Calculated properties

amorphous InGaZnO4 with a surface OH density of 6.9 nm⁻², Al atom (in C3H7AlO; bonded to O, and to 3 O of the surface) of the adsorbed product of the step O-H* + O-AlMe(OiPr)* → (O)2Al(OiPr)* + CH4 (earlier: AlMe2(OiPr) monomer binds at O-H and loses Me as CH4), at a coverage of 0.86/nm² | HSE06 ΔSCF on r²SCAN+rVV10 geometries (remark: not checked against measurements; one small patch, and a learned potential made the glass; the surface is metastable, as it has a lower form; the product may have lower forms) | core-level Al 2p3/2 binding-energy shift (relative to Al bonded to O and 2 C in gaseous AlMe2(OiPr)): -0.45 eV
reaction N2H4* → 2 NH2* on Ru(0001) precovered with 1.3 hfac per nm², 1.59 nm² cell, hfac: hexafluoroacetylacetonate | harmonic transition-state theory on rev-vdW-DF2 (remark: this method missed its lab check on clean surfaces' barriers; any barrier to entering the layer is left out) | log10 of the reaction probability per collision from the gas (300 °C, if the layer doesn't block it): 0.0
reaction Co(tmeda)Cl2* → Co(CH3N(CH3)CH2CHN(CH3)CH3)Cl2* + H* on Si-terminated CoSi2(111) precovered with 8.1 H per nm², 1.49 nm² cell, tmeda: tetramethylethylenediamine | harmonic transition-state theory on r²SCAN+rVV10//rev-vdW-DF2 (remark: the same calculation in rev-vdW-DF2 missed its lab check on clean surfaces' barriers; an adsorbed state may be short-lived; it may split as it lands; the layer has a lower arrangement that the search missed; the barrier may be too low, as DFT didn't follow the whole path; may be too fast, as any rise to the separated fragments isn't counted) | log10 of the forward rate constant in s⁻¹ (200 °C): -5.9 | log10 of the forward rate constant in s⁻¹ (300 °C): -2.3 | log10 of the forward rate constant in s⁻¹ (400 °C): 0.2
reaction SiHCl3* → SiHCl2* + Cl* on Si-terminated PtSi(011) (axes b < a < c) precovered with 3.8 CH3 per nm², A = 1.58 nm² | harmonic transition-state theory on optB88-vdW//rev-vdW-DF2 (remark: the same calculation in rev-vdW-DF2 missed its lab check on clean surfaces' barriers; the saddle is mainly another motion than the bond's breaking) | log10 of the forward rate constant in s⁻¹ (200 °C): 6.4 | log10 of the forward rate constant in s⁻¹ (300 °C): 7.3 | log10 of the forward rate constant in s⁻¹ (400 °C): 8.0 | log10 of the backward rate constant in s⁻¹ (300 °C, per site at unit coverages): -4.2 | log10 of the reaction probability per collision from the gas (300 °C, if the layer doesn't block it): -3.6
the reaction SiH2Cl* → SiHCl* + H* on Sc/Si-terminated ScSi(010) (axes c < a < b) | rev-vdW-DF2 (remark: not checked against measurements; a pose with a barely broken bond is lower) | reaction energy (each species adsorbed separately): 0.17 eV
NH2 on the (321) surface of molybdenum precovered with 3.0 (CH3)3CN species per nm², A = 1.67 nm² | rev-vdW-DF2 (remark: the layer has a lower arrangement that the search missed; the search may have missed a lower arrangement of the layer) | net Bader charge on the adsorbate: -0.51 e | work function change on adsorption: -0.12 eV | highest harmonic wavenumber of the adsorbate: 3430 cm-1
sinoite (disilicon dinitride oxide), vanadium on the Si site, charge 0, spin 1/2, about C1 symmetry, nucleus: N with 2 Si at 1.71 to 1.72 Å and 1 V at 1.84 Å, 1.84 Å from the atom with the most spin | r²SCAN on HSE06 geometries (remark: in a test radical the isotropic part was over 25% off the all-electron value) | isotropic ¹⁴N hyperfine coupling a: -5.53 MHz | axial ¹⁴N hyperfine coupling b (A∥ = a + 2b): -1.87 MHz
F-covered monoclinic HfO2(-111), 18.3 F atoms/nm², ligand transfer F* + CH3COOH → CH3COO* + HF, which hands CH3COO to a top Hf atom (originally bonded to 5 F and 3 O), cell area 1.31 nm² | RPBE//r²SCAN+rVV10 (remark: not checked against measurements; includes a rearrangement after desorption; other bonds change too; the ligand ends on another atom; the starting site has a lower form; the surface is metastable, as it has a lower form) | desorption energy of the gaseous product: -0.76 eV
WN (tungsten mononitride) [Pm-3m], Ga on the N site | r2SCAN meta-GGA (remark: not checked against measurements) | solution energy (against bulk Ga and N2): 3.59 eV
the reaction Si2Cl6* → SiCl2SiCl3* + Cl* on Si-terminated TaSi2(10-12) precovered with 5.2 I per nm², 1.53 nm² cell | optB88-vdW//rev-vdW-DF2 (remark: the same calculation in rev-vdW-DF2 missed its lab check on clean surfaces' barriers; the saddle has no imaginary mode on a rigid slab) | activation barrier from the adsorbed reactant: 1.41 eV | energy of the transition state relative to the gas-phase reactant: 0.64 eV
Cu2Al3 [P-3m1], free-standing 1.06 nm diameter [2-1-10] nanowire, 25 atoms per repeat, as Al15Cu10 | r2SCAN meta-GGA (remark: magnetic here, unlike the bulk, perhaps spuriously; not relaxed again in its lowest spin state; another spin state competes) | largest atomic magnetic moment: 0.08 μB | lowest atomic magnetic moment (negative if opposed to the largest): -0.08 μB | net sum of the atomic magnetic moments (per 25-atom cell): 0.03 μB
clean InP(110), band of the In-N stretch of N bonded to two C and In (mixed with the skeletal bend at N bonded to two C and In; one mode per cell) at the reacting site after the step SiMe3(NMe2) → SiMe3* + NMe2*, simulation cell of 1.5 nm² | r²SCAN+rVV10 (remark: the product may have lower forms) | mean length of the stretching bonds: 2.087 Å | Cartesian force constant between the bond's two atoms (along the bond): 10.9 eV/Å² | share of the named motion in the band: 42 %
reaction Hf(cyclo[CCHCHCHCH])(N(CH3)2)3* → Hf(N(CH3)2)3* + cyclo[CCHCHCHCH]* on Si-terminated HfSi(210) (axes b < c < a) | harmonic transition-state theory on r²SCAN+rVV10//rev-vdW-DF2 (remark: the same calculation in rev-vdW-DF2 missed its lab check on barriers) | log10 of the backward rate constant in s⁻¹ (300 °C, per site at unit coverages): -0.2
LiF(100), reaction Li(OH)* → Li vacancy + Li(OH)(g) at a top Li atom (originally bonded to 5 F), 1.18 nm² cell | HSE06-D3(BJ)//r²SCAN+rVV10 (remark: not checked against measurements) | desorption energy of the etch product: 4.06 eV
SiC (silicon carbide) [P6_3mc], Nb dopant on the Si sublattice at the C core of the 30° Shockley partial on the basal plane, 4H polytype, Burgers vector 1/3⟨1-100⟩, line along ⟨11-20⟩, glide plane (0001), core structure: glide set, with its core atoms paired along the line, one defect per 12.3 Å of line | r2SCAN meta-GGA (remark: this method missed its lab check in Si; the core shifts or is rebuilt, so it depends on the defects' spacing) | binding energy to the dislocation (positive if they attract, Fermi level at mid-gap, charge -1 at the core and +1 in the bulk): 1.42 eV | binding energy to the dislocation (positive if they attract, charge +1): 0.80 eV | binding energy to the dislocation (positive if they attract, charge 0): 1.61 eV | binding energy to the dislocation (positive if they attract, charge -1): 3.02 eV
surface reaction HCOOH(ads) → COOH(ads) + H(ads) on Cp-covered Rh(111) (1.9 Cp nm⁻²), A = 1.57 nm² | harmonic transition-state theory on r²SCAN+rVV10//rev-vdW-DF2 (remark: the same calculation in rev-vdW-DF2 missed its lab check on clean surfaces' barriers; the slab's lower magnetic state isn't used) | log10 of the backward rate constant in s⁻¹ (300 °C, per site at unit coverages): 1.6
monoclinic gallium oxide, Al–Ca complex (Al_Ga–Ca_Ga), charge +1, spin 1, on the Ga site with 6 O at a mean 2.00 Å and the Ga site with 6 O at a mean 2.00 Å, about C1 symmetry, nucleus: Ca with 6 O at 2.12 to 2.31 Å, part of the defect, 2.31 Å from the atom with the most spin | DD-PBE0 on HSE06 geometries (remark: the sign means little, as η is near 1) | quadrupole coupling eQVzz/h of ⁴³Ca: 4.50 MHz
the aqueous cleavage of the Si-O bond of Si(OH)2-O in the ring Si(OH)2O(SiH2O)4 (a cluster model of SiO2) by OH⁻ with N(CH3)4⁺, 3 further explicit waters, etchant at 1 mol/L, its parts already together, associative path | ωB97M-V/C-PCM//B3LYP-D4 (remark: this method missed its lab check) | Gibbs energy of the reactant complex relative to the separated reactants (25 °C): -35.9 kJ/mol | Gibbs energy of the first transition state relative to the separated reactants (Si-O forms and H transfer, 25 °C): 15.9 kJ/mol | Gibbs energy of the intermediate relative to the separated reactants (adduct, 25 °C): -19.7 kJ/mol | Gibbs energy of the second transition state relative to the separated reactants (Si-O breaks, 25 °C): 4.1 kJ/mol | Gibbs energy of the product complex relative to the separated reactants (25 °C): -39.2 kJ/mol
HfZrO4 (HZO) [Pc], Au on the Hf site, M_tot = 1 μ_B at q = -2, M_tot = 0 μ_B at q = -3 | r2SCAN meta-GGA (remark: it has rearranged away from the named sites; such energies were too low in their lab check) | vertical emission energy if radiative (electron capture at charge -2): 0.55 eV | vertical photoionization energy (electron release from charge -3): 3.42 eV
iridium interstitial in amorphous Zr2Al2O7, EF halfway between the valence and conduction band edges | r²SCAN+rVV10 on r²SCAN geometries (remark: not checked against measurements; a learned potential made the glass) | most stable charge state: 1 e
thermal Ti(CH3)Cl3–Si3H8 ALD cycle for TiSi2 on the Si/Ti-terminated (131) face of C54-TiSi2 (a < b < c), doses: 10 Pa for 2 s then 100 Pa for 10 s, with 5 s purges | a mean-field microkinetic model on r²SCAN+rVV10//rev-vdW-DF2 (worse than guessing on published processes) (remark: this model missed its lab check; growth from the precursor alone may be false; the model has no sink for the precursor's carbon, so any that stays limits growth; saturation is unsure, as dense layers rebuild the surface; no growth of TiSi2, with solid C favoured; that may be false, as this functional puts deposition too far uphill; the outcome rests on a by-product's vapour pressure, which is very unsure) | net Si growth per cycle (200 °C): 0.00 atoms/nm² | net Ti growth per cycle (200 °C): 0.00 atoms/nm²
amorphous In2O3, In atom (bonded to 7 O; to 6 O without the defect; 2.66 Å from the defect) at interstitial H (charge +1; as a hydroxyl; nearest metals In at 2.4 Å, In at 2.7 Å, In at 2.7 Å, In at 2.8 Å and In at 2.8 Å) | r2SCAN meta-GGA (remark: not checked against measurements; a learned potential made the glass; without the cell's charged background, about 0.2 eV higher per unit of positive charge; with the core hole its sign may differ) | initial-state In 1s binding-energy shift (relative to its element's mean in the defect-free film): 0.24 eV | initial-state In 1s binding-energy shift (relative to the same atom without the defect): 0.12 eV
hexagonal lanthanum oxide [P-3m1], N–Sr complex (N_O–Sr_La), charge +3, spin 1/2, on the O site with 4 La at a mean 2.39 Å, about C1 symmetry, nucleus: O with 1 N at 1.35 Å, 1 Sr at 2.45 Å and 3 La at 2.52 to 3.26 Å, 1.35 Å from the atom with the most spin, mean of 2 alike | HSE06 hybrid DFT | isotropic ¹⁷O hyperfine coupling a: -21.6 MHz | axial ¹⁷O hyperfine coupling b (A∥ = a + 2b): -34.3 MHz | quadrupole coupling eQVzz/h of ¹⁷O: -12.3 MHz | field-gradient asymmetry η: 0.34 | net spin on the atom (in its Voronoi cell): 0.187 electrons | net s spin on the atom (in its PAW sphere): 0.003 electrons
In-Ga-Zn oxide (amorphous, 1:4:1 metal atomic ratio), O atom (bonded to 1 In and 2 Ga; 2.57 Å from the defect) at interstitial H (charge +1; as a hydroxyl; nearest metals Ga at 2.4 Å, In at 2.8 Å, Ga at 2.8 Å, Ga at 3.0 Å and In at 3.1 Å) | LAK on r²SCAN geometries (remark: such values missed their lab check; a learned potential made the glass) | quadrupole coupling C_Q of ¹⁷O: 5.22 MHz
Co(acac)2-based thermal ALD of cobalt on cobalt (0001) with Al(CH3)3 as the reactant gas, doses: 10 Pa for 2 s then 100 Pa for 10 s, with 5 s purges, acac: acetylacetonate | a mean-field microkinetic model on r²SCAN+rVV10//rev-vdW-DF2 (worse than guessing on published processes) (remark: this model missed its lab check; the model has no sink for the precursor's carbon, so any that stays limits growth; the precursor may be bound too weakly, as this method favours another spin; saturation is unsure, as dense layers rebuild the surface; no growth of Co, with solid C favoured; that may be false, as this functional puts deposition too far uphill; the co-reactant alone keeps depositing its own metal) | net Co growth per cycle (400 °C): 0.00 atoms/nm²
reaction Ni(dmap)2* → Ni(CH3N(CH3)CHCH(CH3)O)(dmap)* + H* on Ni/Si-terminated NiSi(111) precovered with 3.9 CH3 per nm², 1.54 nm² cell, dmap: 1-dimethylamino-2-propoxide | r²SCAN+rVV10//rev-vdW-DF2 (remark: the same calculation in rev-vdW-DF2 missed its lab check on clean surfaces' barriers; the layer rearranges into a higher form than its reference, and a lower one may exist) | energy of the transition state relative to the gas-phase reactant: -0.75 eV
ZrN (zirconium nitride) [Fm-3m], vanadium on the Zr site, rich limits from the elemental reference phases or the onset of spontaneous vacancy formation, neglecting secondary compound phases | optB86b-vdW on r²SCAN geometries (remark: not checked against measurements) | solution energy (Zr-rich, V from bulk V): 1.74 eV | solution energy (N-rich, V from bulk V): -1.08 eV
GaN(0001) (0.75 ML OH and 0.25 ML H2O filling the Ga top sites) + 1.9 HF adsorbed per nm², cell area 1.05 nm² | HSE06//r²SCAN+rVV10 (remark: a rebuilt layer, which a real surface needn't reach; the polar slab has an unscreened field; the starting surface has a lower form) | shift of the vacuum level from the unmodified surface (against the potential deep in the slab): 0.19 eV
gas-phase insertion pathway from Al(CH3)2Cl + GeH2 to Al(GeH2CH3)(CH3)Cl | ωB97X-D3(BJ) | Al-C distance (reacting bond in the first reactant): 1.94 Å | Al-C Mayer bond order (reacting bond in the first reactant): 1.10 | Hirshfeld charge on the Al in the first reactant: 0.58 e
unsupported 6-cation-layer ZrO2 (001) slab cleaved from the monoclinic P21/c phase, bare 2×1 supercell of 54 Å² with 1 Si substituting for Zr, dopants in cation layer 2 from the surface | LDA on r²SCAN+rVV10 geometries (remark: not checked against measurements) | solution energy (taking up α-cristobalite and giving off monoclinic ZrO2): 0.795 eV per Si | change on doping in the vacuum-level step (face near the dopants minus far face): -0.24 eV
reaction intermediate for cleavage of the Ti–O bond in Ti(OH)3-OTi(OH)3 (TiO2 cluster model) by HF in aqueous solution, 1 further explicit water, etchant at 1 mol/L, a path on which the metal first binds the new group; at this point: with the bond whole and a new group other than water on the metal | ωB97M-V/SMD//B3LYP-D4 | Ti-O Wiberg bond order (bond to the leaving group): 0.69 | intrinsic atomic orbital charge on the central Ti: 1.52 e | intrinsic atomic orbital charge on the leaving O: -0.74 e | Ti-F Wiberg bond order (new bond): 0.67
hydroxylated α-cristobalite SiO2(101) surface with a single-silanol density of 4.9 OH/nm², etch step (*O)2(*S)SiF + HF(g) + NH3(g) → (*O)(*S)SiF2 + *OH + NH3(g) (HF breaking the Si-O back bond, with NH3 as the proton's relay; S in place of one of the site's O neighbours), cell area 1.63 nm² | ωB97M-V//r²SCAN+rVV10 (remark: r2SCAN+rVV10 missed its lab check on barriers; a better way to the gas may need less; a higher saddle may lie on the way; the saddle covers only a later part of the step) | overall barrier (largest rise from any state to a later one, desorption included): 1.57 eV